Computed values

formula, system, functional, surface work function at 9.4 adsorbates/nm² [eV], "mean Bader partial charge summed over each adsorbate, at 9.4 adsorbates per square nanometer [e]"
OH on Co(0001), lateral cell area: 0.85 nm², rev-vdW-DF2, 3.58, -0.58